BEEF-vdW run on (11-20) Hg2Zn3Se2Te3 surface [R3m], 6.5 Å thin film (remark: doubtful: it includes the strain energy of another functional's geometry) finished: surface energy = 0.25 J/m2
DFT-HSE06 run on (11-20) SrNiF6 surface [R-3m], 3.6 Å thin film finished: average nearest-neighbor distance ⟨d_NN⟩ = 1.868 Å, film thickness measured between the outermost atomic centers = 2.447 Å, minimum nearest-neighbour distance = 1.770 Å